Calculated properties

compound; case; method; remark; adsorption energy E_ads (negative = exothermic) [eV]
ClF3 on a free-standing WSe2 monolayer; coverage 0.66 per nm², intact; r2SCAN+rVV10; not checked against measurements; -0.44